At the PBEsol level, a neutral O vacancy (4-fold site) in Ba2EuNbO6 [I4/m] (30-atom cell, from the pure elements) shows an E_f of 3.55 eV.

At the OFR2 level, a neutral Y-on-Ir antisite in MgYIr4 [F-43m] (24-atom cell, from the pure elements) (remark: doubtful: it includes the strain energy of another functional's geometry) shows an E_f of 0.90 eV.

At the MACE-MPA-0 (machine-learned potential) level, a neutral nitrogen antisite on the carbon site in NaHCN2 [No. 57] (40-site supercell, all Δμ = 0 relative to the elemental phases) shows an E_f of 1.63 eV.

At the HSE06 level, a neutral aluminum antisite on the rhodium site (site 1 of 2) in Al4CuRh3 [No. 47] (32-site supercell, all Δμ = 0 relative to the elemental phases) (remark: doubtful: it includes the strain energy of another functional's geometry) shows an E_f of 3.01 eV.

At the PET-MAD-S 1.6 (machine-learned potential) level, a neutral germanium antisite on the tin site (next to 4 Ge) in Ge2SiSn [No. 38] (32-site supercell, all Δμ = 0 relative to the elemental phases) shows an E_f of -0.01 eV.

At the LDA level, a neutral tellurium vacancy (site 2 of 2) in HgPb5Te6 [No. 12] (36-site supercell, all Δμ = 0 relative to the elemental phases) (remark: doubtful: it includes the strain energy of another functional's geometry) shows an E_f of 1.82 eV.

At the r2SCAN level, a neutral Rh-on-Zr antisite in Zr3IrRhAuZn3 [P3] (27-atom cell, from the pure elements) shows an E_f of 1.70 eV.

According to PET-MAD-S 1.6 (machine-learned potential), a neutral silicon vacancy (site 4 of 11) in CGe4Si11 [No. 8] (32-site supercell, all Δμ = 0 relative to the elemental phases) has an E_f of 2.97 eV.

According to PBEsol, a neutral magnesium antisite on the tin site in LaMgSn [No. 194] (36-site supercell, all Δμ = 0 relative to the elemental phases) has an E_f of 1.76 eV.

According to HSE06, a neutral oxygen vacancy (4-fold site) in FeO8RbS2 [No. 147] (36-site supercell, all Δμ = 0 relative to the elemental phases) (remark: not the ground state; doubtful: it includes the strain energy of another functional's geometry) has an E_f of 2.65 eV.

At the r2SCAN level, a neutral indium antisite on the niobium site (site 3 of 4) in InNb15 [No. 221] (32-atom cell, Nb-rich growth conditions) shows an E_f of 0.41 eV.

According to PET-OMat-S (machine-learned potential), a neutral In vacancy in Mg3Ni2In2 [R-3m] (28-atom cell, from the pure elements) has an E_f of 1.64 eV.

At the optPBE-vdW level, a neutral copper vacancy in CuNb2Sn [No. 123] (32-site supercell, all Δμ = 0 relative to the elemental phases) (remark: doubtful: it includes the strain energy of another functional's geometry) shows an E_f of 1.45 eV.

At the MACE-MPA-0 (machine-learned potential) level, a neutral molybdenum vacancy in Mo3Ni [No. 223] (32-atom cell, Mo-rich growth conditions) shows an E_f of 2.45 eV.

At the r2SCAN level, a neutral aluminum vacancy (site 2 of 3) in Ag3Al4AuSr2 [No. 115] (30-site supercell, all Δμ = 0 relative to the elemental phases) shows an E_f of 1.18 eV.

At the r2SCAN level, a neutral ruthenium vacancy (11-fold site) in P4Ru6Zr [No. 187] (33-site supercell, all Δμ = 0 relative to the elemental phases) shows an E_f of 1.51 eV.

According to BEEF-vdW, a neutral Mg vacancy (next to 5 Se and 1 Te) in Mg2Pb2Se3Te [P1] (32-atom cell, from the pure elements) (remark: doubtful: it includes the strain energy of another functional's geometry) has an E_f of 2.83 eV.

At the PBEsol level, a neutral palladium vacancy (next to 4 Al and 8 Pt) in AlPd3Pt4 [No. 139] (32-site supercell, all Δμ = 0 relative to the elemental phases) shows an E_f of 1.26 eV.

At the N12 level, a neutral O interstitial in SiSn [Pmm2] (24-atom cell, Si-rich) shows an E_f of -3.42 eV.

At the HSE06 level, a neutral carbon vacancy (site 2 of 2) in C3Se2Y6 [No. 12] (33-site supercell, all Δμ = 0 relative to the elemental phases) (remark: doubtful: it includes the strain energy of another functional's geometry) shows an E_f of 1.28 eV.

According to MS1, a neutral W-on-In antisite in WPt6In [P4/mmm] (32-atom cell, from the pure elements) (remark: doubtful: it includes the strain energy of another functional's geometry) has an E_f of 2.07 eV.

At the r2SCAN level, a neutral aluminum vacancy (11-fold site) in Al5CoCr [No. 123] (28-site supercell, all Δμ = 0 relative to the elemental phases) (remark: doubtful: it includes the strain energy of another functional's geometry) shows an E_f of 2.18 eV.

At the WC level, a neutral native carbon interstitial in C7Si6Sn [No. 146] (28-site supercell, all Δμ = 0 relative to the elemental phases) (remark: doubtful: it includes the strain energy of another functional's geometry) shows an E_f of 5.61 eV.

According to r2SCAN, a neutral native cobalt interstitial in CoSe [No. 164] (36-atom cell, Co-rich growth conditions) (remark: doubtful: it includes the strain energy of another functional's geometry) has an E_f of 1.30 eV.

At the rVV10 level, a neutral bromine vacancy in BrFeO [No. 13] (24-site supercell, all Δμ = 0 relative to the elemental phases) shows an E_f of 1.70 eV.

At the PBEsol level, a neutral palladium antisite on the niobium site (site 1 of 2) in Nb3PdTi4 [No. 47] (32-site supercell, all Δμ = 0 relative to the elemental phases) shows an E_f of -1.60 eV.

At the SevenNet-0 (machine-learned potential) level, a neutral O vacancy (site 2 of 4) in TiRu3O8 [P2/m] (48-atom cell, from the pure elements) shows an E_f of 2.96 eV.

At the r²SCAN+rVV10 level, a neutral barium vacancy in BaK2S4Th [No. 10] (32-site supercell, all Δμ = 0 relative to the elemental phases) shows an E_f of 8.16 eV.

At the MACE-MPA-0 (machine-learned potential) level, the neutral nitrogen interstitial in Al2Co [No. 123] (24-atom cell, Al-rich growth conditions) shows an E_f of 0.06 eV.

At the HSE06 level, a neutral magnesium antisite on the zinc site (site 1 of 2) in Cd4MgTe7Zn2 [No. 44] (28-site supercell, all Δμ = 0 relative to the elemental phases) shows an E_f of -0.87 eV.

At the MACE-MPA-0 (machine-learned potential) level, a neutral germanium antisite on the platinum site in GePd3Pt3Si2 [No. 143] (27-site supercell, all Δμ = 0 relative to the elemental phases) shows an E_f of 2.21 eV.

At the OFR2 level, a neutral Li interstitial in Ga3Al2N2P3 [I-4m2] (50-atom cell, from the pure elements) (remark: doubtful: it includes the strain energy of another functional's geometry) shows an E_f of -0.41 eV.